DFT results

formula  space group  system  functional  remark  ¹¹B Fermi contact term A<sub>iso</sub> [MHz]  A<sub>dip</sub>(¹¹B) (A∥ = A<sub>iso</sub> + 2A_dip) [MHz]
BN  F-43m  C on N's site next to a vacancy of B, charge -1, spin 1/2, about Cs symmetry, nucleus: B with 4 N at 1.52 to 1.59 Å, 1.52 Å from the atom with the most spin, mean of 2 alike, the higher in isotropic coupling's size of 2 such  r2SCAN on HSE06 geometries  in a test radical the isotropic part was over 25% off the all-electron value  -14.8  1.79